At the GGA-PBEsol level, Ag₂CdSiSe₄ [I-42m] ([001] axis strained by +1%, remaining dimensions unchanged) shows a lowest zone-centre optic mode frequency (negative when imaginary) of 28.93 cm⁻¹.
According to optPBE-vdW, Eu₂CuZn [R3m] has a density of electronic states g(E) within roughly 0.2 eV on either side of the Fermi level of 1.312 states/eV per atom, an average Fermi velocity of 2.243 10⁵ m/s, a degree of spin polarisation around EF of 43.89 % and a largest local magnetic moment (spin contribution) of 6.660 μ_B.
According to r²SCAN, half-Heusler titanium cobalt antimonide (-3% uniaxial strain parallel to [110]) has a strain energy of 9.968 meV/atom and a stress along the uniaxial loading direction (positive for tension) of -6.355 GPa.
According to r²SCAN, B₅P₂AsSb₂ [R3m] has a hole effective mass mh* harmonically averaged over directions of 0.240 m₀.
At the r2SCAN+rVV10 level, GeBi₄Te₇ [P-3m1] (under biaxial strain of -1% in the (0001) plane) shows a strain energy of 1.549 meV/atom and an average of the two in-plane principal stresses (tension taken as positive) of -0.741 GPa.
At the r²SCAN level, ordered Ga₁.₅Al₀.₅NAs [R3m] shows a ΔHf of -0.25 eV per atom.
According to r²SCAN, HfRuFe4 [F-43m] has a density ρ of 10.23 g cm⁻³, a mean nearest-neighbour distance of 2.572 angstrom, a unit-cell parameter a of 6.886 angstrom and a ⟨d⟩ from the Hf site to its 16 NNs of 2.887 angstrom.
According to rev-vdW-DF2, In3S2 [R-3m] has a density of electronic states g(E) within roughly 0.2 eV on either side of the Fermi level of 0.206 states/eV per atom.
At the r2SCAN+D3(BJ) level, In₂BiSbSe₄Te₂ [Cm] (remark: without LO-TO splitting) shows a top zone-centre optical mode of 189 cm⁻¹.
At the r²SCAN level, Cs2PbF6 [P-3m1] (at 1.5 GPa) shows a lowest zone-centre optic mode frequency (negative when imaginary) of 68.00 cm⁻¹, an ε∞ (isotropic average) of 2.423, an orientationally averaged refractive index in the long-wavelength limit of 1.556 and a Δn (ne − no) of -0.025.
According to r²SCAN, lithium zinc phosphate [I-4] (-0.5% uniaxial strain parallel to [100]) has a calculated lowest direct band-gap energy E_dir of 5.824 eV.
According to rVV10, Sn₃S₂Se₄ [P-3m1] (under biaxial strain of +3% in the (0001) plane) (remark: doubtful: it relaxed to a cell whose proportions differ from the given one's by over 8%; without LO-TO splitting) has a top zone-centre optical mode of 270 cm⁻¹.
According to LDA, IrNi2Ge4 [R-3m] has a density of electronic states g(E) within roughly 0.2 eV on either side of the Fermi level of 0.330 states/eV per atom.
At the GGA-PBEsol level, In2GaN2As [P3m1] shows a lowest zone-centre optic mode frequency (negative when imaginary) of 22.36 cm⁻¹.
According to GGA-PBEsol, ErFe₂Si₂ [I4/mmm] (under biaxial strain of +2% in the (001) plane) has a magnetization M of 0.62 Bohr magnetons per atom.
At the BEEF-vdW level, NbCu₃ [P4/mmm] shows an elastic stiffness constant C13 of 108.9 GPa, an elastic stiffness constant C33 of 171.7 GPa, an elastic stiffness constant C44 of 84.84 GPa, a Poisson's ratio (Hill) of 0.336, a speed of sound (longitudinal, polycrystalline) of 4.845 km s⁻¹ and a speed of sound (shear waves, polycrystal) of 2.407 km s⁻¹.
At the mBEEF level, LaRu2GeP [I4mm] (+2% biaxial strain in the (001) plane) shows a V/N of 17.9 Å^3/atom.
At the HISS level, CaIr2SiP [I4mm] shows a V/N of 15.8 Å^3/atom.
According to r2SCANh, ScNaSSe [R3m] has a calculated lowest direct band-gap energy E_dir of 3.215 eV.
At the r²SCAN level, SrHfO3 [Cmcm] (on the lattice of SrPtO3) shows a mean nearest-neighbour distance of 2.130 angstrom and a ⟨d⟩ from the Hf site to its 6 NNs of 2.075 angstrom.
According to GGA-PBEsol, V₄W [R-3m] (external pressure of 12 GPa) has a lowest zone-centre optic mode frequency (negative when imaginary) of 198.6 cm⁻¹.
At the GGA-PBEsol level, ordered In₀.₈Ga₀.₂As₀.₂P₀.₈ [R3m] (remark: without LO-TO splitting) shows a top zone-centre optical mode of 351 cm⁻¹.
According to r²SCAN, TiMo₃Si₂C₆ [P3m1] (+1.5% uniaxial strain parallel to [0001]) has a mean transverse normal strain of -0.439 %.
According to GGA-PBEsol, Na₂MgZnSTe₂ [Cm] has a Debye temperature derived from elastic moduli of 178.7 K.